First-principles data

Task: estimate the rev-vdW-DF2 result for the surface reaction H2O* → OH* + H* on the (211) face of rhodium at an initial methylcyclopentadienyl (MeCp) coverage of 1.7 nm⁻² (1.78 nm² cell) (remark: this method missed its lab check on clean surfaces' barriers; the layer rearranges into a lower form than its reference; the layer has a lower arrangement that the search missed; counts from the reactant's rearranged layer).
Answer: transition-state energy relative to the adsorbed reactant 0.61 eV

Task: estimate the r²SCAN+rVV10 result for Zr(NEtMe)4 adsorbed on bare rutile SnO2(110) (coverage 0.58 per nm², intact) (remark: the gap nearly closes, so it's sensitive to the cell and method; at best metastable, as a reacted form is lower in r2SCAN+rVV10).
Answer: net Bader charge of the adsorbate 0.94 e, adsorbate-induced shift of the vacuum level -2.51 eV and adsorbate spin magnetic moment from Hirshfeld partitioning (absolute value) 0.91 μB

Q: What does r2SCAN meta-GGA give for diffusion of S along the Mo(110)–TiN(111) coincidence boundary, TiN being Ti-terminated (matched at 14:13 surface cells, rotated by 0.8°, TiN strained by 0.2% and -2.7%) (remark: this method missed its lab check; an idealized interface)?
A: The energy change on segregation from the lowest-energy site in bulk Mo (negative if energetically favourable) is -1.47 eV.

Task: estimate the r²SCAN+rVV10 result for the reaction Si-O + HCl → Si-Cl + H-O of one molecule with one Si-O bond in amorphous SiO2 of ordinary density, built by bond switching (at one 1.62 Å bond picked as typical, with the attacked Si bonded to 4 O, and the leaving O to 2 Si at an angle of 127° to the bond) (remark: this method missed its lab check on reaction energies; the glass is a bond-switching model).
Answer: energy change on reaction, starting from the free gas and the gas-free glass (negative when favoured) 1.08 eV

Task: estimate the transition-state theory on RPBE with r²SCAN+rVV10's prefactor result for a single Ag atom adsorbed on clean NiAl(110) (remark: the same calculation in r2SCAN+rVV10 missed its lab check on barriers).
Answer: hopping rate per path in the easiest direction at 25 °C 1.8e+08 s⁻¹, hopping rate per path in the easiest direction at 100 °C 1.1e+09 s⁻¹, hopping rate per path in the easiest direction at 250 °C 9e+09 s⁻¹ and hopping rate per path in the easiest direction at 400 °C 2.9e+10 s⁻¹

Task: estimate the r²SCAN molecular dynamics result for the aluminum recoil atom in cubic aluminium antimonide (F-43m) (bonded to 4 Sb, 144-atom cell at 0 K, kicked along [1 1 0.17], 28° from pointing at a bonded neighbour, on a line that passes 0.5 Å from the Al atom 4.3 Å ahead, one trajectory after a recoil of 15.7 eV).
Answer: potential energy relative to the perfect crystal at 36 fs 4.23 eV, potential energy relative to the perfect crystal at 53.74 fs 9.04 eV, potential energy relative to the perfect crystal at 81.68 fs 7.98 eV, potential energy relative to the perfect crystal at 122.09 fs 10.54 eV, potential energy relative to the perfect crystal at 182.39 fs 13.07 eV and potential energy relative to the perfect crystal at 273.4 fs 10.55 eV

Task: estimate the harmonic transition-state theory on r²SCAN+rVV10//rev-vdW-DF2 result for SiHCl3* → SiCl3* + H* on Ni/Si-terminated NiSi(111) with 1.3 iPr-amd per nm² (1.54 nm² cell, iPr-amd: N,N'-diisopropylacetamidinate) (remark: the same calculation in rev-vdW-DF2 missed its lab check on clean surfaces' barriers; the layer rearranges into a higher form than its reference, and a lower one may exist; may be too fast, as any rise to the separated fragments isn't counted).
Answer: lg(k_fwd/s⁻¹) at 200 °C 7.2, lg(k_fwd/s⁻¹) at 300 °C 8.0, lg(k_fwd/s⁻¹) at 400 °C 8.6 and log10 of the reactive sticking probability at 300 °C, assuming no blocking by the layer -3.9

Q: What does HSE06 on r²SCAN geometries give for an O atom (bonded to 2 In and 2 Zn; 2.27 Å from the defect) at an O vacancy holding two H (charge +2; as one H on metal and a hydroxyl; the missing O was bonded to 3 In; nearest metals In at 2.0 Å, In at 2.3 Å, In at 2.7 Å, Zn at 2.8 Å and In at 3.5 Å) in In-Zn-O in the amorphous phase (In:Zn at. ratio 5:1) (remark: such values missed their lab check; a learned potential made the glass)?
A: The C_Q(¹⁷O) is -1.28 MHz.